## TiMnRhGe (space group F-43m), using the TiMnRhSn cell parameters
PBEsol results
magnetization M: 0.00 μB per atom

## Mn2FeZn (space group P4/mmm)
WC results
magnetization M: 1.47 μB per atom

## PtNi2Ga (space group P4/mmm)
WC results
magnetization M: 0.16 μB per atom

## D03 Fe3Al
AM05 results
magnetization M: 1.46 μB per atom
expt.: saturation moment per atom = 1.3 μB

## GdPd2In (space group Fm-3m)
PBEsol+U+SOC results
magnetization M: 1.80 μB per atom

## Mg3Cu2ZnO6 (space group Pm)
r2SCAN+rVV10 results
magnetization M: 0.04 μB per atom

## Nb5Fe (space group P4/mmm)
r2SCAN results
remark: doubtful
magnetization M: 0.06 μB per atom

## Mn3PdC (space group Pm-3m)
HSE06 results
remark: not the ground state
magnetization M: 2.49 μB per atom

## NbVRh4Sn2 (space group Cmmm)
optPBE-vdW results
remark: not the ground state
magnetization M: 0.24 μB per atom

## CuAu-I-type MnPd, (001) plane strained biaxially by -0.5%
PBEsol results
magnetization M: 0.00 μB per atom

## CoPt8 (space group I4/mmm)
HSEsol results
magnetization M: 0.53 μB per atom

## BaNiO3 (space group Pm-3m)
r2SCAN results
remark: doubtful
magnetization M: 0.29 μB per atom

## BaSrCoNiO6 (space group F-43m)
r2SCAN results
magnetization M: 0.46 μB per atom

## D019 Fe3Ga (space group P6_3/mmc), under uniaxial strain of +1.6% in the [0001] direction, other dimensions fixed
LDA results
magnetization M: 1.36 μB per atom

## Fe6Co2NiSi3 (space group Imm2)
optB88-vdW results
magnetization M: 1.23 μB per atom

## CuAgMnSbS4 (space group I-4)
r2SCAN results
magnetization M: 0.51 μB per atom